First-principles data

According to r²SCAN, AlAcIO6 (P312) has a number of electrons in occupied 3p states per Al atom of 0.6, a band center ε_3p − EF of occupied Al states of -5.66 eV, a number of electrons in occupied 6d states per Ac atom of 0.9, a band center ε_6d − EF of occupied Ac states of -4.76 eV, a number of electrons in occupied 5f states per Ac atom of 0.4 and a band center ε_5f − EF of occupied Ac states of -4.13 eV.
According to r2SCAN+U, Fe2Cu2La2Ba2O11 (P4mm) has an E_form of -2.30 eV per atom.
At the r²SCAN level, Nb3RhSe6 (P6322) shows a Re(ε) at 633 nm of 11 and a dielectric loss factor ε″ at 633 nm wavelength of 11.
At the r2SCAN+rVV10 level, Pa6CCl15 (I4mm) shows a calculated Eg^dir of 0.57 eV and a calculated band-gap energy (incl. SOC) of 0.39 eV.
At the r2SCAN+rVV10 level, gamma-zinc chloride shows a shortest Zn–Cl bond length of 2.27 Å.
According to r²SCAN, In2PdLa8 (Immm) has an Im ε_inter at ħω = 3 eV of 10 and an Im ε_inter at ħω = 5 eV of 5.3.
At the r²SCAN level, Cu3SeCl2 (Cc) shows a zz component of the Se electric-field-gradient tensor in its principal axis system of 11.3 ×10²¹ V/m² and an EFG asymmetry parameter η at the Se site of 0.33.
According to r²SCAN, AgSnVO5 (C2/c) has a conduction-band density-of-states effective mass of 1.3 m_0, a conduction-band effective DOS at room temperature of 3.8e+19 cm^-3, a CB1–CB2 separation of 0.70 eV, an effective mass (holes) of 6.5 m_0, a density of states effective mass of holes of 12 m_0 and an effective density of states at the valence band edge at room temperature of 1e+21 cm^-3.